Simulation summary

Formula & Symmetry & System & Functional & Remark & Result & lab value \\
\hline
Mg₃Au₂Ag₂ & No. 166 & (101̄1)-oriented surface, 11.7 Å thick film & MACE-MPA-0 (machine-learned potential) & doubtful & E_surf 0.89 J m-2 & - \\
Zn5Se3Te2 & R3m & - & BLYP & - & directionally averaged hole effective mass (harmonic mean) 0.211 m_e & - \\
In3AlN3As & Pm & P substituting for As, 1 in 4 & DFT (LDA) & doubtful: the cells may differ in a second way, such as a distortion that only some of them made, so their differences needn't come from the stated change & DOS near E_F (about ±0.4 eV) 0.066 states/eV per atom & - \\
CaPbCu₂As₂F₂ & No. 74 & - & DFT-PBEsol & - & formation enthalpy -1.29 eV/atom & - \\
zinc-blende cadmium telluride & No. 216 & Hf substituting for Cd (HfCd), sublattice concentration 1/16 & DFT (LDA) & doubtful: the moment doesn't fit the electron count, so bands are partly filled on this k-mesh & theoretical largest gap near E_F 0.812 eV; theoretical E_gap (HOMO-LUMO) 0.000 eV & undoped CdTe (cubic, F-43m): band gap = 1.44 eV (direct) \\
rock-salt plutonium monophosphide & - & S substituting for P (SP), sublattice concentration 1/16 & DFT-r2SCAN & doubtful: the cell isn't fully relaxed & ΔE_sub -2.53 eV & - \\
MgScHf & No. 129 & (100)-oriented surface, 7.9 Å thick film & BEEF-vdW & - & DOS near E_F (about ±0.2 eV) 1.313 states/eV per atom & - \\
6H-perovskite Ba₃CaRu₂O₉ & - & F substituting for O (FO) (next to 1 Ru), sublattice concentration 1/18 & WC & not the ground state; doubtful: it includes the strain energy of another functional's geometry & ΔE_sub -1.43 eV & - \\
Pd₈Ga₂Ge & No. 71 & - & DFT-r2SCAN & - & lattice constant a 4.094 angstrom; b lattice parameter 7.044 angstrom; c-axis length 11.46 angstrom & - \\
Cs2NiBi2 & Cmcm & - & DFT-r2SCAN & - & lattice constant a 7.903 angstrom; b lattice parameter 14.83 angstrom; c-axis length 6.805 angstrom; theoretical density 6.184 g/cm^3; avg. NN distance r_NN 3.029 angstrom; average nearest-neighbor distance around Cs (CN = 2) 3.644 angstrom & - \\
Ni₅Zn₂As & No. 139 & (100)-oriented surface, 3.6 Å thick film & DFT-HSE06 & - & theoretical band-gap energy 0.00 eV & - \\
Ga3NAs2 & C2221 & In substituting for Ga (next to 2 N), 1 in 12 & DFT-HSE06 & - & theoretical largest gap near E_F 0.910 eV; theoretical E_gap (HOMO-LUMO) 0.910 eV & - \\